DFT results

With PBE, we obtain for IGZO (InGaZnO4) in R3m (+2.4% biaxial strain in (0001), no Poisson relaxation) a strain energy Es of 14.38 meV atom⁻¹ and an average in-plane stress (σxx + σyy)/2 (tensile > 0) of 7.451 GPa.
With PBEsol, we obtain for AuTe2I in Pmma (under uniaxial strain of -1.6% in the [010] direction) a computed E_gap of 0.00 eV.